First-principles data

## 4H-SiC (space group P6_3mc), Ni-for-C substitution, substitutional site 2a, coordination number 4 with Si ligands, mean bond length at the site 1.89 Å
DD-RSH-CAM results
remark: this method missed its lab check on levels
ZPL position for hole capture by a center of charge +1: 1.72 eV
structural relaxation energy after a defect of charge +1 captures a hole: 0.66 eV
avg. phonon energy (h⁺ capture at q = +1): 56 meV
classical barrier height Eb for nonradiative h⁺ capture at q = +1: 0.43 eV
Eem (radiative h⁺ capture, initial charge +1): 1.06 eV
emission FWHM at 300 K for hole capture in charge state +1: 0.51 eV

## wurtzite BeO (space group P6_3mc), interstitial Mo atom
DD-RSH-CAM results
remark: a lower state may be missing; this method missed its lab check on levels
ZPL position for hole capture by a center of charge +1: 6.19 eV
structural relaxation energy after a defect of charge +1 captures a hole: 1.50 eV
avg. phonon energy (h⁺ capture at q = +1): 106 meV
lower bound on the Huang–Rhys factor S for hole capture in charge state +1: 14.1
classical barrier height Eb for nonradiative h⁺ capture at q = +1: 3.67 eV
Eem (radiative h⁺ capture, initial charge +1): 4.69 eV

## yttrium aluminum garnet (Y3Al5O12), Na-for-Al substitution, substitutional site 16a, coordination number 6 with O ligands, mean bond length at the site 1.92 Å
DD-RSH-CAM results
remark: a lower state may be missing; a charge may not be stable
zero-phonon line (ZPL) for electron capture at q = -1: 5.54 eV
structural relaxation energy after a defect of charge -1 captures an electron: 1.48 eV
mean phonon energy of the q → q − 1 electron-capture transition with q = -1: 65 meV
lower bound on the Huang–Rhys factor S for electron capture in charge state -1: 22.7
classical CC-diagram barrier to nonradiative electron trapping by a defect of charge -1: 2.79 eV
photoluminescence peak energy for radiative recombination of a conduction-band electron with the defect in charge state -1: 4.06 eV

## rhombohedral Pb2ZrTiO6 (space group R3m), W-for-Zr substitution
HSE06 results
ZPL position for hole capture by a center of charge +1: 3.00 eV
structural relaxation energy after a defect of charge +1 captures a hole: 1.05 eV
avg. phonon energy (h⁺ capture at q = +1): 75 meV
classical barrier height Eb for nonradiative h⁺ capture at q = +1: 0.91 eV
Eem (radiative h⁺ capture, initial charge +1): 1.95 eV
emission FWHM at 300 K for hole capture in charge state +1: 0.70 eV

## ferroelectric LiNbO3, Hf-for-Li substitution
HSE06 results
ZPL position for hole capture by a center of charge +2: 4.32 eV
structural relaxation energy after a defect of charge +2 captures a hole: 0.58 eV
avg. phonon energy (h⁺ capture at q = +2): 88 meV
lower bound on the Huang–Rhys factor S for hole capture in charge state +2: 6.6
classical barrier height Eb for nonradiative h⁺ capture at q = +2: 6.08 eV
Eem (radiative h⁺ capture, initial charge +2): 3.75 eV

## ZnTe, C-for-Te substitution
DD-RSH-CAM results
zero-phonon line (ZPL) for electron capture at q = -1: 2.07 eV
structural relaxation energy after a defect of charge -1 captures an electron: 0.36 eV
mean phonon energy of the q → q − 1 electron-capture transition with q = -1: 33 meV
lower bound on the Huang–Rhys factor S for electron capture in charge state -1: 10.6
classical CC-diagram barrier to nonradiative electron trapping by a defect of charge -1: 2.07 eV
photoluminescence peak energy for radiative recombination of a conduction-band electron with the defect in charge state -1: 1.72 eV

## h-BN (space group P6_3/mmc), W-for-B substitution
r2SCAN+rVV10 with HSE06 band edges results
ZPL position for hole capture by a center of charge 0: 3.06 eV
structural relaxation energy after a defect of charge 0 captures a hole: 0.70 eV
avg. phonon energy (h⁺ capture at q = 0): 96 meV
lower bound on the Huang–Rhys factor S for hole capture in charge state 0: 7.3
classical barrier height Eb for nonradiative h⁺ capture at q = 0: 2.01 eV
emission FWHM at 300 K for hole capture in charge state 0: 0.62 eV

## alpha-Al2O3, interstitial Cr atom
HSE06 results
remark: a lower state may be missing; the guest may have taken a host atom's site; this method missed its lab check on levels
zero-phonon line (ZPL) for electron capture at q = +3: 4.37 eV
structural relaxation energy after a defect of charge +3 captures an electron: 2.34 eV
photoluminescence peak energy for radiative recombination of a conduction-band electron with the defect in charge state +3: 2.03 eV
full width at half maximum of the emission band at 300 K for electron capture at charge +3: 0.94 eV

## monoclinic As2Te3, Sn-for-Te substitution, Wyckoff letter i, multiplicity 4, bonded to 3 As, mean bond length 2.80 Å
HSE06 results
remark: a charge may not be stable; this method missed its lab check on levels
ZPL position for hole capture by a center of charge -1: 0.45 eV

## tetragonal PbTiO3, P-for-Ti substitution
HSE06 results
remark: this method missed its lab check on levels
ZPL position for hole capture by a center of charge 0: 2.69 eV
structural relaxation energy after a defect of charge 0 captures a hole: 1.00 eV
avg. phonon energy (h⁺ capture at q = 0): 74 meV
lower bound on the Huang–Rhys factor S for hole capture in charge state 0: 13.4
classical barrier height Eb for nonradiative h⁺ capture at q = 0: 0.72 eV
Eem (radiative h⁺ capture, initial charge 0): 1.69 eV

## monoclinic ordered Ga0.125Al0.875N (space group Cm), Mo-for-Al substitution, atomically ordered alloy, substitution at the 4b Wyckoff site, 4 neighbouring N atoms, average site–N distance 1.89 Å
DD-RSH-CAM results
zero-phonon line (ZPL) for electron capture at q = +2: 4.03 eV
structural relaxation energy after a defect of charge +2 captures an electron: 0.76 eV
mean phonon energy of the q → q − 1 electron-capture transition with q = +2: 97 meV
lower bound on the Huang–Rhys factor S for electron capture in charge state +2: 7.8
classical CC-diagram barrier to nonradiative electron trapping by a defect of charge +2: 3.55 eV
photoluminescence peak energy for radiative recombination of a conduction-band electron with the defect in charge state +2: 3.28 eV

## orthorhombic HfO2 (space group Pca2_1), Ba-for-Hf substitution
DD-RSH-CAM results
zero-phonon line (ZPL) for electron capture at q = -1: 4.88 eV
structural relaxation energy after a defect of charge -1 captures an electron: 1.50 eV
mean phonon energy of the q → q − 1 electron-capture transition with q = -1: 71 meV
lower bound on the Huang–Rhys factor S for electron capture in charge state -1: 21.2
classical CC-diagram barrier to nonradiative electron trapping by a defect of charge -1: 1.90 eV
photoluminescence peak energy for radiative recombination of a conduction-band electron with the defect in charge state -1: 3.38 eV

## cubic Y2O3 (space group Ia-3), F on O's site
HSE06 results
remark: a lower state may be missing; this method missed its lab check on levels
ZPL position for hole capture by a center of charge 0: 5.06 eV
structural relaxation energy after a defect of charge 0 captures a hole: 1.24 eV
avg. phonon energy (h⁺ capture at q = 0): 50 meV
lower bound on the Huang–Rhys factor S for hole capture in charge state 0: 24.5
classical barrier height Eb for nonradiative h⁺ capture at q = 0: 2.95 eV
Eem (radiative h⁺ capture, initial charge 0): 3.82 eV

## monoclinic Al7BN8 (space group Cm), In-for-Al substitution, atomically ordered alloy, substitution at the 4b Wyckoff site, 4 neighbouring N atoms, average site–N distance 1.90 Å
r2SCAN with HSE06 band edges results
remark: the carriers may be the host's own; a charge may not be stable
ZPL position for hole capture by a center of charge -1: 4.76 eV
structural relaxation energy after a defect of charge -1 captures a hole: 1.16 eV
avg. phonon energy (h⁺ capture at q = -1): 78 meV
lower bound on the Huang–Rhys factor S for hole capture in charge state -1: 14.9
classical barrier height Eb for nonradiative h⁺ capture at q = -1: 2.78 eV
emission FWHM at 300 K for hole capture in charge state -1: 0.75 eV

## C (space group Fd-3m), vanadium (V, which isn't a vacancy) on C's site
DD-RSH-CAM results
remark: this method missed its lab check on levels
ZPL position for hole capture by a center of charge -1: 3.05 eV
structural relaxation energy after a defect of charge -1 captures a hole: 0.08 eV
avg. phonon energy (h⁺ capture at q = -1): 116 meV
lower bound on the Huang–Rhys factor S for hole capture in charge state -1: 0.7
classical barrier height Eb for nonradiative h⁺ capture at q = -1: 27.35 eV
Eem (radiative h⁺ capture, initial charge -1): 2.96 eV

## rutile TiO2 (space group P4_2/mnm), Sb-for-Ti substitution
DD-RSH-CAM results
remark: this method missed its lab check on levels
ZPL position for hole capture by a center of charge 0: 3.37 eV
structural relaxation energy after a defect of charge 0 captures a hole: 0.97 eV
avg. phonon energy (h⁺ capture at q = 0): 81 meV
lower bound on the Huang–Rhys factor S for hole capture in charge state 0: 12.1
classical barrier height Eb for nonradiative h⁺ capture at q = 0: 1.47 eV
Eem (radiative h⁺ capture, initial charge 0): 2.39 eV

## rhombohedral ZnInGaO4 (space group R3m), Ir-for-Ga substitution
HSE06 results
ZPL position for hole capture by a center of charge 0: 1.80 eV
structural relaxation energy after a defect of charge 0 captures a hole: 0.77 eV
avg. phonon energy (h⁺ capture at q = 0): 71 meV
lower bound on the Huang–Rhys factor S for hole capture in charge state 0: 10.8
classical barrier height Eb for nonradiative h⁺ capture at q = 0: 0.35 eV
Eem (radiative h⁺ capture, initial charge 0): 1.04 eV

## wurtzite GaN (space group P63mc), Na on Ga's site
HSE06 results
zero-phonon line (ZPL) for electron capture at q = -1: 2.04 eV
structural relaxation energy after a defect of charge -1 captures an electron: 0.47 eV
mean phonon energy of the q → q − 1 electron-capture transition with q = -1: 58 meV
lower bound on the Huang–Rhys factor S for electron capture in charge state -1: 8.1
classical CC-diagram barrier to nonradiative electron trapping by a defect of charge -1: 1.30 eV
photoluminescence peak energy for radiative recombination of a conduction-band electron with the defect in charge state -1: 1.57 eV

## fluorite CaF2, Cl-for-F substitution
r2SCAN with HSE06 band edges results
remark: the carriers may be the host's own; a charge may not be stable
zero-phonon line (ZPL) for electron capture at q = +1: 7.78 eV
structural relaxation energy after a defect of charge +1 captures an electron: 2.00 eV
mean phonon energy of the q → q − 1 electron-capture transition with q = +1: 43 meV
lower bound on the Huang–Rhys factor S for electron capture in charge state +1: 46.1
classical CC-diagram barrier to nonradiative electron trapping by a defect of charge +1: 4.19 eV
full width at half maximum of the emission band at 300 K for electron capture at charge +1: 0.84 eV

## monoclinic As2Se3 (space group P2_1/c), C-for-Se substitution, 4e site, 2-fold As coordination, ⟨d⟩ = 2.41 Å
r2SCAN+rVV10 with HSE06 band edges results
remark: a lower state may be missing
ZPL position for hole capture by a center of charge -2: 1.34 eV
structural relaxation energy after a defect of charge -2 captures a hole: 0.32 eV
avg. phonon energy (h⁺ capture at q = -2): 25 meV
lower bound on the Huang–Rhys factor S for hole capture in charge state -2: 12.7
classical barrier height Eb for nonradiative h⁺ capture at q = -2: 0.80 eV
emission FWHM at 300 K for hole capture in charge state -2: 0.32 eV

## zinc-blende AlAs (space group F-43m), interstitial Ti
HSE06 results
remark: a lower state may be missing; this method missed its lab check on levels
zero-phonon line (ZPL) for electron capture at q = +2: 1.37 eV
structural relaxation energy after a defect of charge +2 captures an electron: 0.16 eV
mean phonon energy of the q → q − 1 electron-capture transition with q = +2: 40 meV
lower bound on the Huang–Rhys factor S for electron capture in charge state +2: 3.9
classical CC-diagram barrier to nonradiative electron trapping by a defect of charge +2: 2.35 eV
photoluminescence peak energy for radiative recombination of a conduction-band electron with the defect in charge state +2: 1.21 eV

## monoclinic ordered In0.125Al0.875N (space group Cm), Y-for-In substitution, ordered alloy
HSE06 results
zero-phonon line (ZPL) for electron capture at q = +1: 4.27 eV
structural relaxation energy after a defect of charge +1 captures an electron: 0.74 eV
mean phonon energy of the q → q − 1 electron-capture transition with q = +1: 70 meV
lower bound on the Huang–Rhys factor S for electron capture in charge state +1: 10.6
classical CC-diagram barrier to nonradiative electron trapping by a defect of charge +1: 4.22 eV
photoluminescence peak energy for radiative recombination of a conduction-band electron with the defect in charge state +1: 3.53 eV

## monoclinic YAl3N4 (space group Cm), Mo-for-Y substitution, ordered alloy
HSE06 results
ZPL position for hole capture by a center of charge +1: 1.92 eV
structural relaxation energy after a defect of charge +1 captures a hole: 0.73 eV
avg. phonon energy (h⁺ capture at q = +1): 81 meV
lower bound on the Huang–Rhys factor S for hole capture in charge state +1: 9.0
classical barrier height Eb for nonradiative h⁺ capture at q = +1: 0.49 eV
Eem (radiative h⁺ capture, initial charge +1): 1.19 eV

## 2H-WS2 (space group P63/mmc), Bi on S's site
DD-RSH-CAM results
remark: this method missed its lab check on levels
zero-phonon line (ZPL) for electron capture at q = 0: 1.37 eV
structural relaxation energy after a defect of charge 0 captures an electron: 0.10 eV
mean phonon energy of the q → q − 1 electron-capture transition with q = 0: 22 meV
lower bound on the Huang–Rhys factor S for electron capture in charge state 0: 4.4
classical CC-diagram barrier to nonradiative electron trapping by a defect of charge 0: 4.16 eV
photoluminescence peak energy for radiative recombination of a conduction-band electron with the defect in charge state 0: 1.28 eV

## triclinic ordered GeSe0.75S0.25 (space group P-1), interstitial F atom, ordered alloy
r2SCAN+rVV10 with HSE06 band edges results
remark: a lower state may be missing
zero-phonon line (ZPL) for electron capture at q = 0: 0.77 eV
structural relaxation energy after a defect of charge 0 captures an electron: 0.51 eV

## 2H-MoS2 (space group P6_3/mmc), Sb-for-Mo substitution
HSE06 results
remark: this method missed its lab check on levels
zero-phonon line (ZPL) for electron capture at q = 0: 1.23 eV
structural relaxation energy after a defect of charge 0 captures an electron: 0.05 eV
photoluminescence peak energy for radiative recombination of a conduction-band electron with the defect in charge state 0: 1.17 eV
full width at half maximum of the emission band at 300 K for electron capture at charge 0: 0.12 eV

## monoclinic ordered Sc0.125Al0.875N (space group Cm), interstitial Si atom, ordered alloy
HSE06 results
remark: a lower state may be missing; the guest may have taken a host atom's site; a charge may not be stable; this method missed its lab check on levels
zero-phonon line (ZPL) for electron capture at q = +3: 2.75 eV
structural relaxation energy after a defect of charge +3 captures an electron: 1.58 eV
photoluminescence peak energy for radiative recombination of a conduction-band electron with the defect in charge state +3: 1.17 eV
full width at half maximum of the emission band at 300 K for electron capture at charge +3: 0.72 eV

## β-Ga2O3 (space group C2/m), interstitial Fe
HSE06 results
remark: a lower state may be missing; this method missed its lab check on levels
zero-phonon line (ZPL) for electron capture at q = +3: 2.12 eV
structural relaxation energy after a defect of charge +3 captures an electron: 1.19 eV
photoluminescence peak energy for radiative recombination of a conduction-band electron with the defect in charge state +3: 0.93 eV
full width at half maximum of the emission band at 300 K for electron capture at charge +3: 0.72 eV

## ZnO, interstitial Pd atom
HSE06 results
remark: a lower state may be missing; this method missed its lab check on levels
zero-phonon line (ZPL) for electron capture at q = +2: 1.66 eV
structural relaxation energy after a defect of charge +2 captures an electron: 1.48 eV
mean phonon energy of the q → q − 1 electron-capture transition with q = +2: 44 meV
classical CC-diagram barrier to nonradiative electron trapping by a defect of charge +2: 0.01 eV

## zinc-blende BAs, Ru-for-B substitution
r2SCAN with HSE06 band edges results
ZPL position for hole capture by a center of charge 0: 1.00 eV

## hexagonal La2O3, interstitial Ru atom
r2SCAN with HSE06 band edges results
remark: a lower state may be missing
ZPL position for hole capture by a center of charge +1: 3.39 eV
structural relaxation energy after a defect of charge +1 captures a hole: 1.37 eV
avg. phonon energy (h⁺ capture at q = +1): 42 meV
lower bound on the Huang–Rhys factor S for hole capture in charge state +1: 32.3
classical barrier height Eb for nonradiative h⁺ capture at q = +1: 0.75 eV
emission FWHM at 300 K for hole capture in charge state +1: 0.69 eV

## rhombohedral BaTiO3, Fe-for-Ba substitution
DD-RSH-CAM results
remark: this method missed its lab check on levels
ZPL position for hole capture by a center of charge 0: 2.87 eV
structural relaxation energy after a defect of charge 0 captures a hole: 1.12 eV
avg. phonon energy (h⁺ capture at q = 0): 65 meV
lower bound on the Huang–Rhys factor S for hole capture in charge state 0: 17.2
classical barrier height Eb for nonradiative h⁺ capture at q = 0: 0.69 eV
Eem (radiative h⁺ capture, initial charge 0): 1.75 eV